First-principles data

amorphous Si3N4 with 4.3 F and 4.3 NH per nm², etch step (*N)SiF3 + HF(g) + HF(g) → *NH + HF(g) + SiF4(g) (HF breaking the last Si-N back bond, with a second HF as the proton's relay; once the site has reacted with 2 HF), at the Si that starts bonded to F at 1.57, F at 1.57, F at 1.58 and N at 1.68 Å, whose 1.68 Å bond breaks, 1.16 nm² cell by HSE06-D3(BJ)//r2SCAN+rVV10 (remark: one patch of a glass that a learned potential made; one site of one small amorphous model; the reference surface relaxed to a lower form; the surface is metastable, as it has a lower form) → theoretical electronic gap of the starting thin slab model, counting surface states 5.09 eV, vacuum-aligned HOMO level of the starting slab -7.08 eV, position of the slab's lowest empty level prior to reaction, with the vacuum level set to zero -2.00 eV
Si(100)-(2×1), with one F on each dimer atom, etch step (*Si)2(*SiF)CF → the surface without it + CF2(g) (CF2 leaving, with its neighbour's F; C in place of the reacting Si atom), 1.18 nm² cell by HSE06-D3(BJ)//r2SCAN+rVV10 (remark: its k-points omit Γ, so the gap may be too wide) → theoretical electronic gap of the starting thin slab model, counting surface states 1.84 eV, vacuum-aligned HOMO level of the starting slab -7.14 eV, position of the slab's lowest empty level prior to reaction, with the vacuum level set to zero -5.30 eV
hydrogen-terminated 4H-SiC(0001) with one Si-H bond per top-layer Si atom, etch step (*C)3SiH + Br(g) → (*C)3Si• + HBr(g) (Br• taking H), 0.98 nm² slab model by HSE06-D3(BJ)//r2SCAN+rVV10 (remark: on the hexagonally stacked one of this polytype's two terraces) → theoretical electronic gap of the starting thin slab model, counting surface states 3.44 eV, vacuum-aligned HOMO level of the starting slab -6.51 eV, position of the slab's lowest empty level prior to reaction, with the vacuum level set to zero -3.07 eV, theoretical electronic gap of the thin product slab (surface states included, no gas-phase products present) 2.21 eV, E_HOMO of the reacted slab (E_vac = 0, any gas product removed) -5.64 eV, E_LUMO of the reacted slab (E_vac = 0, any gas product removed) -3.43 eV
low-cristobalite SiO2(101) carrying 4.9 single silanol (≡Si–OH) sites per nm², etch step (*O)2SiF2 + HCOOH(g) → (*O)SiF2(OCHO) + *OH (HCOOH breaking the Si-O back bond; once the site has reacted with 1 HF), 1.63 nm² slab model by HSE06-D3(BJ)//r2SCAN+rVV10 → theoretical electronic gap of the starting thin slab model, counting surface states 7.72 eV, vacuum-aligned HOMO level of the starting slab -9.16 eV, position of the slab's lowest empty level prior to reaction, with the vacuum level set to zero -1.44 eV, theoretical thin-slab band gap including surface states with the products adsorbed 7.22 eV